{"formula": "Mo3ReSe8", "sg": "Imm2", "case": "As substituting for Se (site 4 of 4), 1 in 16", "xc": "PET-OMat-S (machine-learned potential)", "remark": "doubtful: it includes the strain energy of another functional's geometry", "substitution energy [eV]": 0.24}
{"formula": "Sr2Pt4Ga3Sb", "sg": "P-4m2", "case": "neutral Pt vacancy (site 1 of 3), 30-atom cell, from the pure elements", "xc": "DFT-PBEsol", "E_f [eV]": 1.22}
{"formula": "(010) Bi₄In₂Ba₃ surface", "sg": "C2/m, no. 12", "case": "slab thickness = 4.9 Å", "xc": "DFT-HSE06", "remark": "doubtful: this k-mesh is coarse for a metal", "VBM depth below vacuum [eV]": 3.09}
{"formula": "(0001) Zn₃Mg₄ surface", "sg": "P6₃/m, no. 176", "case": "slab thickness = 9.2 Å", "xc": "optB88-vdW", "remark": "doubtful: it includes the strain energy of another functional's geometry", "surface formation energy [J m⁻²]": 0.81}